Calculated properties

When Ta$_2$AuNiCu$_2$In$_2$ in #115 is calculated with hybrid DFT (HSE06), the calculated band-gap energy is 0.0 eV.
When Rb$_2$Al$_2$PbSn in #99 (+4.5% [110]/[001] shear strain) is calculated with DFT (r2SCAN), the calculated band-gap energy is 0.0 eV.